Calculations on Na on Hf's site in monoclinic HfO2 (P21/c) (charge -3, C1 symmetry) with HSE06 at r²SCAN's lattice yield an interatomic distance d_Na–O from the defect Na, averaged over 3 adjacent O atoms of 2.226 Å.